r²SCAN predicts that a Rh/InAs (110) Schottky junction has an interfacial energy of 0.263 J/m^2. r²SCAN predicts that ZrO₂ with an Y₃Pt overlayer (remark: a learned potential made the glass; this method failed a lab check: effective work function on HfO₂) has an effective metal work function of 3.53 eV. r2SCAN+rVV10 with HSE06 band edges gives the hexagonal CdS (101̄0)/Ca₂GeO₄ (101) heterojunction a valence band offset (CdS relative to Ca₂GeO₄) of 1.49 eV and a conduction band offset (CdS relative to Ca₂GeO₄) of -1.77 eV. HSE06 + SOC predicts that the Al₀.₀₆₂₅Ga₀.₉₃₇₅As₀.₅Sb₀.₅/In₀.₉₃₇₅Al₀.₀₆₂₅As heterojunction, coherently strained to (001)-oriented InP has a conduction band offset (In₀.₉₃₇₅Al₀.₀₆₂₅As relative to Al₀.₀₆₂₅Ga₀.₉₃₇₅As₀.₅Sb₀.₅) of -0.619 eV, a valence band offset (Al₀.₀₆₂₅Ga₀.₉₃₇₅As₀.₅Sb₀.₅ relative to In₀.₉₃₇₅Al₀.₀₆₂₅As) of 0.260 eV, a theoretical energy gap of Al₀.₀₆₂₅Ga₀.₉₃₇₅As₀.₅Sb₀.₅ of 0.824 eV and a theoretical energy gap of In₀.₉₃₇₅Al₀.₀₆₂₅As of 0.465 eV.